According to LDA, Al2 Ta1 Ti1 [C2/m, #12] (+1.5% strain applied along the [010] axis) has an electronic density of states near the Fermi level (within about 0.4 eV) of 0.620 states/eV per atom.

At the PBE level, HfNiZn5 [P4/mmm] shows a mass density of 8.435 g/cm^3, a mean nearest-neighbour distance of 2.560 Å, a lattice constant a of 4.189 Å, a lattice parameter c of 6.329 Å and a mean distance between the Zn site and its first-shell neighbors of 2.798 Å.